Calculated properties

Q: What does DFT-PBEsol give for CdZn6O7 (space group Imm2)?
A: The cell length a is 3.261 Å, the b is 23.04 Å, the cell length c is 4.612 Å, the crystal density is 5.910 g/cc, the ⟨dNN⟩ is 1.987 Å and the shortest O–X distance (X in the first shell) is 1.964 Å.

Q: What does DFT-r2SCAN give for TiSi3O8 (space group P-4m2) (Pmm2-ordered)?
A: The relative energy vs. P-4m2 ordering is 0.000 meV per atom.

Q: What does revPBE+D3(BJ) give for TlSbI4 (space group Cmmm)?
A: The formation enthalpy is -0.7 eV per atom.

Task: estimate the DFT-PBE result for CdHgS2 (space group R3m).
Answer: Hill-averaged shear modulus GH 16.62 GPa, polycrystalline Young's modulus (Hill) 45.08 GPa, C11 80.62 GPa, C12 41.32 GPa, C13 35.58 GPa and C33 84.22 GPa

Task: estimate the DFT (LDA) result for PbSrZr2O6 (space group Fm-3m).
Answer: formation enthalpy -3.2 eV per atom

Task: estimate the r2SCAN0 result for Ba4PbZr5O15 (space group Cmmm).
Answer: theoretical Eg (direct) 5.949 eV

Task: estimate the optB88-vdW result for Al4PN3 (space group Cm).
Answer: theoretical Eg 0.4 eV

When unstrained Ni2MnSn (L2_1 Heusler, Fm-3m) is measured, the saturation moment per atom is 0.995 μB.
Q: What does DFT-PBEsol give for L21 Ni2MnSn (-1.6% equibiaxial strain in (111))?
A: The net magnetic moment μ is 1.0 Bohr magnetons per atom.

Q: What does DFT (LDA) give for CaCo2SnO6 (space group R32) (at 3 GPa)?
A: The average volume per atom is 9 Å³/atom.

Q: What does DFT-PBEsol give for Zn3N2O8 (space group P21/c)?
A: The harmonic mean of the directional hole effective masses is 1.762 m_0.

In the lab, Au (Fm-3m) shows a shear modulus of 28.5 GPa (polycrystal, hard drawn), a Young's modulus of 78 GPa (fcc), a C11 of 186 GPa (single crystal, 298 K, adiabatic) and a C12 of 157 GPa (fcc).
Task: estimate the DFT-r2SCAN result for Au (space group Fm-3m).
Answer: N(E) within ~0.2 eV of EF 0.272 states/eV per atom, average vF 14.16 10⁵ m/s, Hill-averaged shear modulus GH 18.38 GPa, polycrystalline Young's modulus (Hill) 53.06 GPa, C11 170.6 GPa and C12 148.9 GPa

When AlN (P63mc) is measured, a = 3.112, c = 4.982 Å (wurtzite) and the density is 3.26 g/cm³ (wurtzite, 300 K).
Task: estimate the DFT-PBE result for w-aluminium nitride.
Answer: cell length a 3.136 Å, cell length c 5.028 Å, crystal density 3.179 g/cc and ⟨dNN⟩ 1.906 Å